| formula | symmetry | system | method | E_surf [J m-2] |
|---|---|---|---|---|
| MgNi2Pr2 | No. 127 | (110) surface plane, ISPIN = 1 | r2SCAN meta-GGA | 1.1 |